1. thermal ALD of Ni2Si on Ni-terminated δ-Ni2Si(100) (axes b < a < c) from Ni(CH2CHCH2)Cp, then SiH2Cl2, doses: 10 Pa for 2 s then 100 Pa for 10 s, with 5 s purges: a mean-field microkinetic model on RPBE//rev-vdW-DF2 (worse than guessing on published processes) (remark: this model missed its lab check; growth from the precursor alone may be false; the precursor already loosens a ligand as it lands; the model has no sink for the precursor's carbon, so any that stays limits growth; some by-products' volatility is assumed; self-limited growth, off the film's composition) net Ni loading per cycle at T = 100 °C 1.7 atoms/nm², net Si loading per cycle at T = 100 °C 1.6 atoms/nm², net Ni loading per cycle at T = 200 °C 2.9 atoms/nm², net Si loading per cycle at T = 200 °C 2.7 atoms/nm², net Ni loading per cycle at T = 300 °C 3.0 atoms/nm², net Si loading per cycle at T = 300 °C 2.9 atoms/nm²
2. gas-phase ion-pair dissociation e⁻ + SbF2Cl → SbF2⁺ + Cl⁻ + e⁻: CCSD(T)//ωB97X-D3(BJ) (remark: not checked against measurements) thermochemical onset at 0 K 8.69 eV
3. amorphous HfO2 with 6.7 F per nm², reaction Hf* + CO(g) → Hf(CO)* at a top Hf atom (originally bonded to 5 F and 1 O), 1.19 nm² cell: HSE06-D3(BJ)//r2SCAN+rVV10 (remark: not checked against measurements; a state may be metastable; one patch of a glass that a learned potential made; the surface is metastable, as it has a lower form) reaction energy of ligand uptake -0.34 eV
4. Ta-doped Cu Σ5 (210)[001] symmetric tilt grain boundary (fcc), one solute atom per 0.86 nm²: DFT (PBEsol) (remark: only its sign in r2SCAN was checked against measurements) effect of solute on work of separation, per solute atom, Rice-Wang (positive = cohesion-enhancing, negative = embrittling), ground-state solute site on either fracture surface 0.14 eV
5. complexed product pair [MoO(NH2)F3···SiF(NH2)3] from the reaction of MoOF4 with Si(NH2)4 in the gas phase, singlet; second reactant: a molecular model of an amino group; surface modeled: silicon nitride: PBE0-D3(BJ)//ωB97X-D3(BJ) (remark: not checked against measurements) ΔH_298 with respect to the isolated reactants -137.1 kJ/mol
6. TiCl4 adsorbed on 4H-SiC(000-1), with one H on each top C atom, coverage 1.02 per nm², intact: HSE06-D3//r2SCAN+rVV10 (remark: not checked against measurements; the gap nearly closes, so it's sensitive to the cell and method) ΔE_ads (negative means binding) -0.56 eV
7. I2 stacking fault on (0001) in a random wurtzite Ga0.917In0.083N alloy, without segregation: HSE06 on r2SCAN geometries (remark: the same calculation in r2SCAN missed its lab check) SFE 70.1 mJ/m²
8. substrate-free Hf0.5Zr0.5O2 film 6 cation layers thick, cut parallel to the (001) plane of the monoclinic P21/c crystal, Hf and Zr in alternate planes, with 2 HF taken up on each face per 27 Å² cell: HSE06 on r2SCAN+rVV10 geometries (remark: not checked against measurements) surface formation energy (mean of both faces, relative to the crystal and free HF at 0 K) -0.67 J/m^2, energy with respect to the bulk monoclinic (P21/c) phase and isolated HF at 0 K -186.5 meV per cation, E_rel of the parent crystal (reference: bulk monoclinic P21/c) 0.1 meV per cation, mean HF uptake energy per molecule, relative to the adsorbate-free film (negative if downhill) -1.839 eV
9. the gas-phase dissociative electron attachment e⁻ + PtCl2 → PtCl + Cl⁻: ωB97M-V//ωB97X-D3(BJ) (remark: not checked against measurements) thermochemical onset at 0 K -0.25 eV
10. gaseous AlMe(NCO)⁻, singlet, anion of: (isocyanato)(methyl)aluminium: ωB97X-D3(BJ) Al–C interatomic distance (central atom to ligand) 2.035 Å, aluminum–nitrogen distance 1.930 Å, angle C-Al-N 95 °
11. gaseous triethoxyarsine (As(OEt)3), C atom (bonded to 2 H, O and C; one of 3 alike), isolated molecule: r2SCAN ΔSCF on r2SCAN+rVV10 geometries (remark: its lab check passed, but lacked some of these elements) binding energy Eb of the carbon 1s level with respect to the vacuum level on a scale anchored to one measured peak 291.98 eV, C 1s BE shift from C with 4 bonded H neighbors in CH4 vapor 1.14 eV, initial-state contribution to the C 1s core-level shift relative to C bonded to 4 H in gas-phase CH4 1.95 eV, screening term in ΔEB(C 1s) relative to C bound to 4 H in CH4(g) -0.81 eV
12. carbon (C) (Fd-3m, no. 227), lanthanum substitutional (La_C), charge -1, no free-carrier scattering, 1e20 defects/cm³: r2SCAN + T-matrix and Boltzmann transport (remark: this method missed its lab check on dopants that give free carriers) phonon thermal conductivity kph at 300 K for a Casimir length of 20 nm 58.0 W/(m K), phonon thermal conductivity kph at 300 K for a Casimir length of 100 nm 145 W/(m K), phonon thermal conductivity kph at 300 K for a Casimir length of 1000 nm 252 W/(m K)